compound; space group; system; theory; remark; result; lab value
Zr3Si4C3Ge4; No. 160; -; r²SCAN; doubtful: it includes the strain energy of another functional's geometry; formation energy 0.17 eV per atom; -
Ba2ZnN2; I4/mmm; -1% biaxial strain in the (100) plane; PBEsol+D3; doubtful: the gap is so narrow that the bands may be inverted; hole mass (harmonic mean over directions) 0.627 m_e; -
ordered PbSe0.5Te0.5; No. 123; +1.5% uniaxial strain along [110]; r²SCAN; -; mean electron effective mass 0.15 electron masses; -
ordered InP0.2As0.8; No. 8; -; GGA-PBE; -; formation energy -0.24 eV per atom; -
ordered W0.5Mo0.5SSe; No. 187; -0.75% uniaxial strain along [1-100]; PBE+D3(BJ); -; mean transverse strain 0.132 %; -
GeSb2Se4; I-4m2; at 1 GPa; GGA-PBE; -; change in volume -1.863 %; -
ordered Na0.5Li0.5Cl0.5Br0.5; No. 160; -2.25% uniaxial strain along [0001]; HSE06@PBE; -; calculated smallest direct gap 5.710 eV; -
BeCd2O3; No. 44; on the lattice of BeZn2O3; GGA-PBE; -; "mean distance to the nearest neighbour 1.723 Å; mean distance from the Cd site to its 4 nearest neighbours 2.076 Å"; -
MoReS2Te2; No. 44; -1% biaxial strain in the (010) plane; r²SCAN; -; "lattice constant a 6.945 Å; lattice constant b 7.413 Å; lattice constant c 10.22 Å; density 7.591 g/cm³; mean distance to the nearest neighbour 2.488 Å; shortest distance from Re to its first shell of neighbours 2.342 Å"; -
cubic NaTaO3; Pm-3m; -; GGA-PBE; doubtful; mean electron effective mass 0.41 electron masses; -
BaPbZr2O6; No. 25; -; PW91; -; volume 15.1 Å³ per atom; -
ordered Zr0.8Ti0.2N; No. 166; -; TPSS; -; calculated band gap 0.00 eV; -
wurtzite SiC; -; started as wurtzite; PW91; doubtful: it includes the strain energy of another functional's geometry; formation energy -0.28 eV per atom; SiC (β, cubic, F-43m): formation enthalpy = -65.3 kJ/mol (298 K)
GeSi2O6; No. 21; +0.8% uniaxial strain along [100]; rigid-ion Morse (force field); -; "energy relative to the unstrained cell 0.352 meV/atom; uniaxial stress, positive in tension 0.953 GPa"; -
YSc7N8; P2/m; -; PET-OMat-S (machine-learned potential); without LO-TO splitting; highest zone-center phonon frequency 636 cm⁻¹; -
La2RuAlO6; No. 87; +1% biaxial strain in the (001) plane; GGA-PBEsol; -; volume 11.6 Å³ per atom; -
Cs3BrI2; No. 12; -; TPSS; -; calculated band gap 4.30 eV; -
ordered AlP0.875As0.125; No. 8; +2% biaxial strain in the (010) plane, other dimensions held; GGA-PBEsol; -; "energy relative to the unstrained cell 9.580 meV/atom; mean in-plane stress, positive in tension 3.513 GPa"; -
EuSnN2; P3m1; -; GGA-PBEsol; doubtful; spin polarisation near the Fermi level 89.12 %; -
LaGaO3; No. 74; -; GGA-PBEsol; -; "transverse speed of sound in a polycrystal 3.140 km/s; elastic Debye temperature 461.2 K"; -
Ge6Si5C; No. 156; -; GFN1-xTB (tight binding); -; density of states within about 0.4 eV of the Fermi level 0.147 states/eV per atom; -
Ti5V2Ag21; P-3m1; -; GGA-PBE; -; "lattice constant a 5.896 Å; lattice constant c 16.51 Å"; -
AlB3N2P2; No. 156; at 1 GPa; PBE+D3(BJ); -; "lattice constant a 2.697 Å; lattice constant c 12.22 Å; density 3.224 g/cm³; mean distance to the nearest neighbour 1.730 Å; shortest distance from B to its first shell of neighbours 1.545 Å; longest distance from B to its first shell of neighbours 1.638 Å"; -
In3P2As; No. 156; -; GGA-PBEsol; -; formation energy -0.20 eV per atom; -
ordered Ta0.5Nb0.5Al3; No. 123; -; GGA-PBE; -; calculated band gap 0.00 eV; -
Ti4VCN4; No. 71; -; GGA-PBE; -; density of states within about 0.2 eV of the Fermi level 0.476 states/eV per atom; -
Pb2BiTaO6; No. 87; -; SevenNet-l3i5 (machine-learned potential); -; lowest optical phonon at the zone centre (negative if imaginary) -119.0 cm⁻¹; -
ordered Zr0.5Ti0.5Si; No. 31; +1.6% biaxial strain in the (010) plane; rSCAN; -; density of states within about 0.2 eV of the Fermi level 0.277 states/eV per atom; -
CaCo2PAs; I4mm; -; GGA-PBEsol; -; formation energy -0.80 eV per atom; -
B2 ScAl; No. 221; -1.5% biaxial strain in the (001) plane; r²SCAN; "doubtful: differences from other cells or methods may come from unequal k-meshes, smearings or other settings; without LO-TO splitting"; highest zone-center phonon frequency 303 cm⁻¹; -
ZrSnGeSi3N8; R3m; +1.2% uniaxial strain along [0001]; r²SCAN; -; mean transverse strain -0.228 %; -
CaMg14Nb; No. 187; -; GGA-PBEsol; -; volume 22.7 Å³ per atom; -